With vdW-DF3-opt2, we obtain for CsGaTe2 in P-1 a reciprocal of the direction-averaged inverse hole effective mass of 0.619 m0 and a ΔE (vs. C2/c phase) of 1.87 meV per atom.
Calculations on CaSiGeO5 in C2/c with r2SCAN yield a theoretical electronic band gap of 4.55 eV.
Calculations on CuGeAsTe in R3m with r²SCAN+SOC yield a heat of formation of -0.05 eV/atom.
Calculations on Be2Zn3CdS4Te2 in P1 with PBEsol yield a theoretical electronic band gap of 1.46 eV.
With PET-OMat-S (machine-learned potential), we obtain for Y2SnC in R-3m an elastic modulus C44 of 38.08 GPa, a Voigt-Reuss-Hill Poisson ratio ν_VRH of 0.244, a vL (polycrystal) of 4.846 km/s, a vt (polycrystal) of 2.819 km/s and a θD from the mean sound velocity of 329.4 K.
With PBEsol, we obtain for Pb2HgSeTe2 in P1 a lowest q = 0 optical phonon frequency ν_opt (minus sign if imaginary) of 28.54 1/cm.
With r²SCAN+D3(BJ)-ATM, we obtain for AgGaSe2O8 in C2/m a lowest q = 0 optical phonon frequency ν_opt (minus sign if imaginary) of 54.08 1/cm, a ⟨ε∞⟩ of 3.340 and an orientationally averaged refractive index in the long-wavelength limit of 1.827.
Calculations on RuRhAl2 in Fm-3m (at the lattice parameters of RuNiAl2) with PBEsol yield a theoretical electronic band gap of 0.00 eV.
With SCAN+rVV10, we obtain for tungsten trisulfide in Imma an electronic density of states near the Fermi level (within about 0.4 eV) of 0.492 states/eV per atom.
Calculations on MgHgO2 in R-3m (-1% axial strain in the [1-100] direction) with DD-RSH-CAM yield a theoretical electronic band gap of 4.17 eV.
Calculations on YCoC2 in Amm2 with PBEsol yield a room-temperature resistivity of 46.8 uOhm cm.
With HSE12, we obtain for ε-titanium monoxide (under biaxial strain of +3% in the (0001) plane) a theoretical electronic band gap of 0.00 eV.
With PBEsol, we obtain for TeSe3O in P1 (+2% (010) biaxial strain, out-of-plane dimension fixed) a lowest q = 0 optical phonon frequency ν_opt (minus sign if imaginary) of 35.08 1/cm.
With PBEsol, we obtain for InAl3P3Sb in P3m1 (on the lattice of InAl3P3As) a lowest q = 0 optical phonon frequency ν_opt (minus sign if imaginary) of 37.58 1/cm.
With HSE06, we obtain for Ta5Mo3 in P4/mmm a heat of formation of -0.18 eV/atom.
Calculations on CsKAg2Te2 in P-3m1 with revPBE0+SOC yield a theoretical electronic band gap of 2.07 eV.
Calculations on BaAgZnIn in R3m with PBEsol yield a heat of formation of -0.24 eV/atom.
With r2SCAN, we obtain for BaSr3SbBr5 in Imm2 (under biaxial strain of -2.4% in the (010) plane) a longest Sb bond length in the first coordination shell of 3.375 Å and a strain perpendicular to the (010) plane of 1.681 %.
Calculations on gallium arsenate in I4_1/amd with HSE06 yield a theoretical electronic band gap of 3.73 eV.
With PBEsol, we obtain for Co4HfZrGe4 in Cmmm a vL (polycrystal) of 5.600 km/s, a vt (polycrystal) of 3.004 km/s and a θD from the mean sound velocity of 413.4 K.
Calculations on NbNiSi in I4/mmm with PBEsol yield a heat of formation of -0.76 eV/atom.
Calculations on CdHgZn2S4 in I-42m with DD-r²SCANH yield a theoretical electronic band gap of 2.38 eV.
Calculations on Be3ZnS2Se2 in R3m (under biaxial strain of -4.5% in the (0001) plane) with r2SCAN yield a unit-cell parameter a of 3.473 Å, a c-axis length of 36.60 Å, a crystal density of 4.098 g/cc, an average distance from each atom to its closest neighbor of 2.152 Å, a shortest Be–X distance (X in the first shell) of 2.092 Å and a longest Be bond length in the first coordination shell of 2.215 Å.
Calculations on GeSi3 in I-42d (+3% axial strain in the [100] direction) with PBEsol yield a lowest q = 0 optical phonon frequency ν_opt (minus sign if imaginary) of 108.5 1/cm.
Calculations on AlBAs2 in P-4m2 (under biaxial strain of -0.75% in the (001) plane) with r²SCAN+D3(BJ) yield a mean atomic volume of 17.6 Å^3/atom.
Calculations on Cs2CuAuI6 in I4/mmm with PBEsol yield a reciprocal of the direction-averaged inverse hole effective mass of 0.301 m0, a VRH shear modulus G of 6.39 GPa, a VRH-averaged elastic modulus E of 16.62 GPa, an elastic modulus C11 of 26.14 GPa and an elastic modulus C12 of 13.55 GPa.
With HSE06, we obtain for VZr2 in P6/mmm a heat of formation of 0.14 eV/atom.
With MS-B86bl, we obtain for Fe3Zn in Pm-3m an electronic density of states near the Fermi level (within about 0.2 eV) of 0.642 states/eV per atom, an avg. Fermi velocity vF of 3.178 10⁵ m/s, a spin polarization ratio near the Fermi energy of -55.00 % and a maximum spin magnetic moment on a single atom of 2.584 μB.
With r2SCAN, we obtain for Ca2Co4B4ON in Cmmm a heat of formation of -0.79 eV/atom.
With optB88-vdW, we obtain for potassium metatitanate in Imm2 a reciprocal of the direction-averaged inverse hole effective mass of 2.442 m0.
Calculations on LiNbOsSi in F-43m with mBEEF yield a mean atomic volume of 13.4 Å^3/atom.
With HSE06, we obtain for Ba3SrAg4Se6 in Cm (under biaxial strain of -1.5% in the (100) plane) a unit-cell parameter a of 16.34 Å, a b-axis length of 4.330 Å, a c-axis length of 12.76 Å, a crystal density of 6.051 g/cc, an average distance from each atom to its closest neighbor of 2.848 Å and a shortest Sr–X distance (X in the first shell) of 3.089 Å.